Crystal, Space group, Case, Functional, Remark, Result
B2 FeCo, -, "Ti dopant on a Co site, 1 of 16 replaced", DFT-PBEsol, doubtful, ΔE_sub -0.41 eV
Pb6Cd2SeTe7, Pm, "neutral O interstitial, 32-atom cell", evGW0@PBEsol, -, computed widest gap in the density of states around E_F 0.850 eV; computed energy gap between occupied and unoccupied states 0.850 eV
RhSrGeSi2, #107, "Ga dopant on a Si site, 1 of 10 replaced", DFT-HSE06, -, average DOS within approximately ±0.4 eV of the Fermi level 0.301 states/eV per atom
Pb7BaSi4O16, #6, -, DFT-r2SCAN, -, formation energy -2.23 eV atom⁻¹
K2Ni3S4 (potassium nickel sulfide), #70, "(010) surface plane, thickness t = 9.9 Å", DFT-r2SCAN, -, nearest-neighbor distance averaged over all atoms 2.377 angstrom; extent of the slab's atomic coordinates along the surface normal 8.376 angstrom; shortest nearest-neighbor distance 2.058 angstrom
skutterudite Fe4BaSb12, -, "neutral Sb-on-Fe antisite, 34-atom host supercell, chemical potentials taken from the elemental phases", DFT-r2SCAN, -, ΔE_f 1.19 eV
La6GaSb2 (lanthanum gallium antimonide), #189, "(10-10) surface plane, thickness t = 14.7 Å", HISS, -, average DOS within approximately ±0.2 eV of the Fermi level 1.069 states/eV per atom
Ir3Fe2Ni2, Cmcm, -, PET-OMat-S (machine-learned potential), -, volume 12.8 Å³/atom
MgCd2SnO4 (magnesium cadmium tin oxide), #38, "neutral Cd-on-Mg antisite, 32-atom host supercell, chemical potentials taken from the elemental phases", HSE06+D3(BJ), doubtful: it includes the strain energy of another functional's geometry, ΔE_f 3.40 eV
La2W2O9, P-1, "Ba substituting for W (5-fold site), 1 in 4", r2SCAN+D3(BJ), -, ΔE_sub 8.29 eV
TiNbC (titanium niobium carbide), #160, "neutral native Ti interstitial, 24-site supercell", DFT-r2SCAN, -, maximum host-atom displacement 0.515 angstrom
Ni2SnSb (nickel tin antimonide), #59, "As dopant on a Sb site, 1 of 8 replaced", vdW-DF2, -, average DOS within approximately ±0.4 eV of the Fermi level 0.500 states/eV per atom
intermetallic AgCu2Al2, #127, -, DFT-HSE06, -, average DOS within approximately ±0.4 eV of the Fermi level 0.196 states/eV per atom
Rh4Cu3Ag2, Imm2, -, DFT-r2SCAN, -, calculated density 10.88 g/cm3; nearest-neighbor distance averaged over all atoms 2.602 angstrom; a-axis length 3.849 angstrom; b 8.119 angstrom; length of lattice vector c 7.993 angstrom; mean separation ⟨d⟩ between copper and its 12 closest neighbors 2.673 angstrom
Sn2HfSiO8, #71, -, SevenNet-l3i5 (machine-learned potential), -, formation energy -2.25 eV atom⁻¹
ordered GeSe0.5Te0.5, #160, "neutral Te monovacancy, 28-site supercell", DFT-HSE06, -, computed widest gap in the density of states around E_F 0.216 eV; computed energy gap between occupied and unoccupied states 0.216 eV
ZrVSe4 (zirconium vanadium selenide), #10, "sheet, 1-layer", DFT (LDA), doubtful: it includes the strain energy of another functional's geometry, formation energy -0.85 eV atom⁻¹
ordered MgIn0.8Al0.2, #123, "(110) surface plane, thickness t = 4.5 Å", DFT-r2SCAN, -, surface energy γ 0.67 J/m²
intermetallic CoPd2, #12, "(001) surface plane, thickness t = 17.8 Å", DFT-PBEsol, -, net magnetic moment μ 0.88 Bohr magnetons per atom
AlGa5N3P3, #8, "neutral Ga monovacancy (next to 4 P), 36-atom host supercell, chemical potentials taken from the elemental phases", DFT-PBEsol, -, ΔE_f 2.22 eV
intermetallic LaYAu8Ag4, #123, -, r2SCAN-L, doubtful: it includes the strain energy of another functional's geometry, formation energy -0.41 eV atom⁻¹
Hg3SeTe2, #119, -, Stillinger-Weber (force field), -, volume 31.8 Å³/atom
intermetallic VIr3, #221, "W dopant on a vanadium site, 1 of 8 replaced", PET-MAD-S 1.6 (machine-learned potential), -, ΔE_sub 0.69 eV
intermetallic SrZnIn2Sn, #107, "(100) surface plane, thickness t = 4.7 Å", HSE12s, doubtful, average DOS within approximately ±0.2 eV of the Fermi level 0.528 states/eV per atom